crystal & case & method & remark & photon energy of vertical emission on hole capture at charge 0, if radiative [eV] \\
\hline
m-HfO₂ & fluorine–hydrogen complex (F_{O}–Hᵢ), on the O site with 3 Hf neighbours at a mean 2.08 Å, net spin 1 μB at charge +1 and 0 μB at charge 0, in a metastable form at charge 0 & DD-r2SCAN & one charge is never the lowest (negative U); a lower electronic state was found; the host also self-traps holes; such values missed their lab check & 5.15 \\